Calculated properties

* layered hexagonal (held flat) AlN with Mg on 8.33% of the cation sites and O on 8.33% of the anion sites, stress-free, one quasi-random Al44Mg4N44O4 cell: HSE06 on r²SCAN+rVV10 geometries (remark: not checked against measurements) total energy relative to the wurtzite structure 179.3 meV per formula unit
* La-doped zinc-blende AlN (25% of cations replaced), cell and ions relaxed to zero stress, single Al$_{36}$La$_{12}$N$_{48}$ SQS cell: r²SCAN (remark: not checked against measurements) total energy relative to the wurtzite structure 100.9 meV per formula unit
* Y-doped zinc-blende Al$_{0.67}$Sc$_{0.33}$N (2.08% of cations replaced), cell and ions relaxed to zero stress, single Al$_{31}$Sc$_{16}$YN$_{48}$ SQS cell: r²SCAN+rVV10 (remark: not checked against measurements) total energy relative to the wurtzite structure 111.8 meV per formula unit
* zinc blende ZnO with uncompensated vacancies on 6.25% of the O sites, supercell of Zn$_{48}$O$_{45}$, σ$_{ij}$ = 0 for all components: GGA-PBEsol (remark: not checked against measurements) total energy relative to the wurtzite structure 13.1 meV per formula unit